Simulation summary

a-SiO2 (4.1 OH/nm²), reaction [C2H3O2]* + HfCp(OMe)3 → OMe* + [C2H3O2]Hf(C5H5)(OMe)2 (HfCp(OMe)3 = (cyclopentadienyl)trimethoxohafnium) at a full inhibitor layer of acetic acid (bound by AcOH + OH* → C2H3O2* + H2O; 3.4 per nm²), 10 Pa gas pressure, 1.45 nm² cell / transition-state theory on r²SCAN+rVV10 (remark: not checked against measurements; one patch of a glass that a learned potential made; the slab has a lower form; with estimated vibrations) / log10 of the prefactor of the reaction from the adsorbed state in s⁻¹ (250 °C): 14.1 / log10 of the rate constant of the reaction from the adsorbed state in s⁻¹ (250 °C): 6.1
clean ruthenium (0001) surface, reaction [C6H5N]H* + Ru(EtCp)(dmpd) → [C6H5N]Ru(EtCp)* + Hdmpd (Ru(EtCp)(dmpd) = (2,4-dimethylpentadienyl)(ethylcyclopentadienyl)ruthenium) at a full inhibitor layer of aniline (bound by aniline → C6H6N* + ½ H2; 1.9 per nm²), 10 Pa gas pressure, 1.57 nm² cell / transition-state theory on r²SCAN+rVV10 (remark: not checked against measurements; with estimated vibrations) / log10 of the prefactor of the reaction from the adsorbed state in s⁻¹ (250 °C): 14.0 / log10 of the rate constant of the reaction from the adsorbed state in s⁻¹ (250 °C): -4.3